Simulation summary

dried non-crystalline SiO2 featuring exposed, strained Si sites and free OH groups at an areal density of 1.4 nm⁻², reaction PH3 → PH2* + H* (opening one of the surface's Si-O bonds), A = 1.45 nm², P = 10 Pa | transition-state theory on r²SCAN+rVV10 (remark: this method missed its lab check on sticking probabilities; one patch of a glass that a learned potential made; the slab has a lower form; with estimated vibrations) | log10 of the pre-exponential factor for the reaction from the adsorbed state in s⁻¹ at 250 °C 11.4 | log10 of the rate constant from the adsorbed state in s⁻¹ at 250 °C 2.7
am-InGaZnO4, Ga atom (bonded to 4 O; 3.99 Å from the defect) at interstitial H (charge -1; as a hydroxyl; nearest metals Zn at 2.4 Å, Ga at 2.5 Å, Ga at 2.5 Å, In at 2.7 Å and Zn at 3.2 Å) | DFT (r2SCAN) (remark: not checked against measurements; a learned potential made the glass; metals trap two of the electrons, and in HSE06 such forms are almost never as stable as charge +1; includes a lasting rearrangement of the glass; without the cell's charged background, about 0.2 eV higher per unit of positive charge; with the core hole its sign may differ) | ΔE_B(Ga 1s, initial state) with respect to the pristine-film Ga average -0.23 eV | ΔE_B(Ga 1s, initial state) with respect to the same site in the defect-free cell 0.04 eV
Si-O hydrolysis aided by F⁻ (aqueous, SiO2 modeled as the cluster Si(OH)2F-OSi(OH)3), associative attack at 1 molar etchant, with 3 more water molecules included explicitly | LC-ωPBE-D3(BJ)/SMD//B3LYP-D4 (remark: this method missed its lab check; in ωB97M-V/SMD it lies below a neighboring minimum, so is no barrier from that side) | first transition-state free energy referenced to the reactants at infinite separation (silicon–oxygen bond formation, 25 °C) 21.6 kJ/mol
initially clean Ru(0001) after adsorption of 4.0 O atoms per nm², reaction O(g) → O(surface), lateral cell area of 0.76 nm² | RPBE//r²SCAN+rVV10 (remark: r2SCAN+rVV10 missed its lab check) | mean reaction energy between zero coverage and this coverage -5.51 eV
P21/c monoclinic ZrO2 with cation-site La (6.25%) and anion-site F (3.12%), σ = 0, single SQS configuration, Zr30La2O62F2 | r²SCAN+rVV10 | density 5.858 g/cc | effective frequency of the polar lattice vibrations 334 cm^-1
a-HfO2 (6.7 OH/nm²), methylsilane adsorbed, lateral cell area: 1.19 nm² | optB88-vdW//r²SCAN+rVV10 (remark: not checked against measurements; one patch of a glass that a learned potential made) | ΔE_ads for the molecularly adsorbed state (negative = stable) -0.64 eV
diamond cubic Si (space group Fd-3m), Tc(Si), ground-state configuration in each charge state | DD-r²SCAN | one third of the trace of the isotropic elastic dipole tensor, Tr(P)/3, in the -1 charge state with the Fermi energy at the valence-band edge (positive if the defect expands the lattice) -0.3 eV
bcc Mo(110)/Mo(110) interface with 12.5 × 10¹⁴ C atoms/cm² between the two sides, stack order bottom → top, close-packed rows ∥ | DFT (r2SCAN) (remark: an idealized interface; a lower structure may exist) | net Bader charge per unit area of the C -18.5 e/nm²
beta-Si3N4 (space group P63/m), H(i)–P(Si) complex, charge +1, spin 1/2, about C1 symmetry, nucleus: N with 3 Si at 1.73 to 1.75 Å, 2.75 Å from the atom with the most spin | DD-PBE0 on HSE06 geometries (remark: this charge is never the stable one) | ¹⁴N isotropic hyperfine coupling constant 0.76 MHz | b(¹⁴N) in A∥ = a + 2b 0.83 MHz | ¹⁴N quadrupole coupling constant e²qQ/h -2.38 MHz | atomic spin population (Voronoi partitioning) 0.011 electrons
gas-phase dissociative electron attachment e⁻ + MoO(OMe)2 → Mo(OMe)2 + O⁻ | CCSD(T)//ωB97X-D3(BJ) (remark: not checked against measurements; some of this molecule's thresholds have a large triples correction; a ground state's spin is unsure) | thermodynamic energy threshold E_thr at 0 K 5.55 eV
gaseous AuBr2, name: gold dibromide | ωB97M-V without VV10//ωB97X-D3(BJ) | molecular dipole moment 0.00 D
BCl3/InP(110), clean surface, non-dissociative adsorption, θ = 0.68 nm⁻² | rev-vdW-DF2//r²SCAN+rVV10 (remark: the same calculation in r2SCAN+rVV10 missed its lab check) | ΔE_ads (negative means binding) -1.31 eV